Computed values

PdPtCdPb(010) slab in Cmcm, slab: large by RPBE → SH adsorption energy (RPBE) -0.24 eV, NH3 adsorption energy (RPBE) -0.09 eV, DFT-RPBE adsorption energy of SH relative to that of NH3 -0.15 eV